DFT results

| Formula | Case | Method | Remark | Result |
|---|---|---|---|---|
| amorphous In-Ga-Zn oxide (In:Ga:Zn = 4:2:3) | Zn atom (bonded to 4 O at 1.92 to 2.18 Å), defect-free, quenched sample 1 | LAK on r2SCAN geometries | such values missed their lab check; a learned potential made the glass | ⁶⁷Zn C_Q -24.9 MHz |
| amorphous In-Zn oxide (In:Zn = 1:2) | Zn atom (bonded to 4 O; 3.93 Å from the defect) at interstitial H (charge +1; as a hydroxyl; nearest metals Zn at 2.4 Å, Zn at 2.6 Å, Zn at 2.6 Å, In at 2.7 Å and In at 2.8 Å) | HSE06 on r2SCAN geometries | such values missed their lab check; a learned potential made the glass | ⁶⁷Zn C_Q 25.5 MHz |
| amorphous InGaZnO4 | Zn atom (bonded to 3 O; to 4 O without the defect; 1.99 Å from the defect) at an O vacancy (charge 0; the missing O was bonded to 2 Ga and 1 Zn; nearest metals Ga at 1.6 Å, Ga at 1.6 Å, Zn at 2.0 Å, Zn at 3.8 Å and In at 3.8 Å) | r2SCAN | such values missed their lab check; a learned potential made the glass | ⁶⁷Zn C_Q -36.9 MHz; electric field gradient asymmetry parameter 0.40 |
| amorphous In-Ga-Zn oxide (In:Ga:Zn = 1:1:4) | Zn atom (bonded to 5 O at 1.98 to 2.25 Å), defect-free, quenched sample 1 | r2SCAN | such values missed their lab check; a learned potential made the glass | ⁶⁷Zn C_Q -13.1 MHz; electric field gradient asymmetry parameter 0.49 |
| amorphous In-Zn oxide (In:Zn = 1:3) | Zn atom (neighbours O at 1.94, 1.98 and 2.04 Å; H at 1.72 Å; nearest metal Zn at 2.60 Å; 1.72 Å from the defect) at interstitial H (charge -1; as H on metal; nearest metals Zn at 1.7 Å, Zn at 1.8 Å, Zn at 2.5 Å, Zn at 2.6 Å and Zn at 3.0 Å) | LAK on r2SCAN geometries | such values missed their lab check; a learned potential made the glass; usually not the lowest form at this charge; includes a lasting rearrangement of the glass | ⁶⁷Zn C_Q -15.1 MHz; electric field gradient asymmetry parameter 0.80 |
| amorphous InGaZnO_x (In/Ga/Zn molar ratio 2/1/2) | Zn atom (bonded to 4 O; to 5 O without the defect; 2.79 Å from the defect) at an O vacancy (charge +2; the missing O was bonded to 2 In and 1 Zn; nearest metals In at 2.3 Å, In at 2.4 Å, Zn at 2.8 Å, In at 2.8 Å and In at 3.1 Å) | r2SCAN | such values missed their lab check; a learned potential made the glass | ⁶⁷Zn C_Q 43.7 MHz; electric field gradient asymmetry parameter 0.26 |
| amorphous In-Ga-Zn oxide (In:Ga:Zn = 2:1:1) | Zn atom (bonded to 4 O at 1.89 to 2.02 Å), defect-free, quenched sample 5 | r2SCAN | such values missed their lab check; a learned potential made the glass | ⁶⁷Zn C_Q 17.3 MHz; electric field gradient asymmetry parameter 0.66 |
| amorphous In-Zn mixed oxide with a molar In-to-Zn ratio of 1:5 | Zn atom (bonded to 4 O; 2.58 Å from the defect) at interstitial H (charge -1; as a hydroxyl; nearest metals Zn at 2.4 Å, Zn at 2.4 Å, Zn at 2.6 Å, Zn at 2.8 Å and Zn at 2.9 Å) | LAK on r2SCAN geometries | such values missed their lab check; a learned potential made the glass; it may ionize in a larger cell; metals trap two of the electrons, and in HSE06 such forms are almost never as stable as charge +1; includes a lasting rearrangement of the glass | ⁶⁷Zn C_Q 25.3 MHz |
| amorphous Ga-Zn mixed oxide with a molar Ga-to-Zn ratio of 1:2 | Zn atom (bonded to 4 O; 3.96 Å from the defect) at an O vacancy holding one H (charge -1; as H on metal; the missing O was bonded to 2 Ga and 1 Zn; nearest metals Ga at 1.6 Å, Ga at 1.7 Å, Zn at 2.1 Å, Zn at 2.6 Å and Zn at 3.5 Å) | r2SCAN | such values missed their lab check; a learned potential made the glass; metals trap two of the electrons, and in HSE06 such forms are almost never as stable as charge +1 | ⁶⁷Zn C_Q 33.1 MHz; electric field gradient asymmetry parameter 0.82 |
| amorphous InGaZnO_x (In/Ga/Zn molar ratio 2/2/1) | Zn atom (bonded to 4 O at 1.95 to 1.98 Å), non-defective cell, melt-quench realization 5 | HSE06 on r2SCAN geometries | such values missed their lab check; a learned potential made the glass | ⁶⁷Zn C_Q 11.7 MHz |
| amorphous InGaZnO_x (In/Ga/Zn molar ratio 3/2/1) | Zn atom (bonded to 5 O at 1.89 to 2.42 Å), non-defective cell, melt-quench realization 1 | LAK on r2SCAN geometries | such values missed their lab check; a learned potential made the glass | ⁶⁷Zn C_Q -24.8 MHz |
| amorphous Ga-Zn oxide (Ga:Zn = 1:5) | Zn atom (bonded to 4 O; 3.28 Å from the defect) at an O vacancy holding one H (charge +1; as H on metal; the missing O was bonded to 2 Ga and 1 Zn; nearest metals Ga at 1.7 Å, Zn at 1.8 Å, Ga at 3.0 Å, Zn at 3.5 Å and Zn at 3.5 Å) | r2SCAN | such values missed their lab check; a learned potential made the glass; includes a lasting rearrangement of the glass; the sign means little, as η is near 1 | ⁶⁷Zn C_Q -9.4 MHz; electric field gradient asymmetry parameter 0.93 |
| amorphous InGaZnO_x (In/Ga/Zn molar ratio 2/3/1) | Zn atom (bonded to 3 O; to 4 O without the defect; 2.47 Å from the defect) at an O vacancy holding two H (charge +2; as one H on metal and a hydroxyl; the missing O was bonded to 2 In, 1 Ga and 1 Zn; nearest metals Ga at 1.8 Å, In at 2.2 Å, Zn at 2.5 Å, In at 2.5 Å and In at 3.6 Å) | HSE06 on r2SCAN geometries | such values missed their lab check; a learned potential made the glass | ⁶⁷Zn C_Q 49.1 MHz |
| amorphous InGaZnO_x (In/Ga/Zn molar ratio 1/1/2) | Zn atom (bonded to 3 O at 1.84 to 2.03 Å), non-defective cell, melt-quench realization 1 | r2SCAN with semicore states | such values missed their lab check; a learned potential made the glass; the sign means little, as η is near 1 | ⁶⁷Zn C_Q 48.8 MHz |
| amorphous InGaZnO_x (In/Ga/Zn molar ratio 1/3/6) | Zn atom (bonded to 4 O at 1.91 to 2.02 Å) (the lower in coupling of 2 such), non-defective cell, melt-quench realization 1 | r2SCAN with semicore states | such values missed their lab check; a learned potential made the glass | ⁶⁷Zn C_Q -21.0 MHz |
| amorphous InGaZnO_x (In/Ga/Zn molar ratio 3/1/2) | Zn atom (bonded to 4 O; 3.99 Å from the defect) at interstitial H (charge +1; as a hydroxyl; nearest metals In at 2.6 Å, In at 2.7 Å, In at 2.8 Å, Ga at 2.8 Å and In at 2.9 Å) | LAK on r2SCAN geometries | such values missed their lab check; a learned potential made the glass | ⁶⁷Zn C_Q 18.0 MHz |